Task: estimate the r²SCAN+rVV10 result for a (100)-oriented tetragonal ordered AgIn0.5Ga0.5Se2 surface (I-4, No. 82) (15.0 Å slab).
Answer: conduction band minimum below the vacuum level 5.25 eV

Q: What does PBE give for a film with its surfaces parallel to the (0001) planes of AgCu3O2 (thickness t ≈ 12 Å (ordered-cell indices), Se substitution at the outermost O sites)?
A: The conduction band minimum below the vacuum level is 4.04 eV.

Q: What does PBE give for the (100) surface of MgSiO3 (C2/m) (20.7 Å film)?
A: The conduction band minimum below the vacuum level is 3.19 eV.

Task: estimate the LDA result for a freestanding sheet of monoclinic GaTe (2-layer slab).
Answer: conduction band minimum below the vacuum level 4.00 eV